DFT results

Within HSE, MgNa₂SiS₄ [No. 121] (in the unit cell of Na₂MgGeS₄) is found to have a calculated energy gap of 4.08 eV.

CsHBr₂ [No. 140] was studied in DFT-LDA, where its calculated energy gap equals 4.44 eV.

Within r²SCAN, C₂₆H₁₂Br₄GaS₁₄ [No. 11] ((001) plane strained biaxially by -1.6%) is found to have a calculated energy gap of 0.00 eV.

Within HSE06+D3, C5FeO5 [C2/c] is found to have a calculated energy gap of 4.90 eV.